Calculations on H10 Mg1 Rb2 Si2 Zn2 (space group P-1) with DD-RSH-CAM with spin-orbit coupling yield a calculated band gap of 5.58 eV. Calculations on a (334)-oriented surface of Be2 Si3 Sr3 Zn1 (space group Cmcm) with r²SCAN yield an E_surf of 0.97 J/m^2. Calculations on Ba3 Mo2 O9 (space group P6_3/mmc) with r2SCAN+U yield a calculated E_g^dir of 3.07 eV. With r2SCAN+D4, we obtain for Pr7O8Te2 (space group I4mm) a modulus of elasticity in shear of 23 GPa and a Young's modulus (Y) of 60 GPa.